Computed values

MgCdZn4O6 in P3m1, uniaxially strained by +1% along [1-100] / DFT (PBEsol) (remark: doubtful: the gap is so narrow that the bands may be inverted) / mean electron effective mass 0.14 m_e
ZnTe, nanosheet / DFT (PBE) / electron affinity 4.40 eV